WC run on Ca4Te3O (Pm-3m) (remark: doubtful: it includes the strain energy of another functional's geometry) finished: ΔH_mix relative to CaO (Fm-3m) and CaTe (Fm-3m) = 428.6 meV atom⁻¹
PET-MAD-S 1.6 (machine-learned potential) run on Ca2TeO (P4/mmm) (remark: doubtful: the cell and its end members may not have kept one structure) finished: ΔH_mix relative to CaO (Fm-3m) and CaTe (Fm-3m) = 707.3 meV atom⁻¹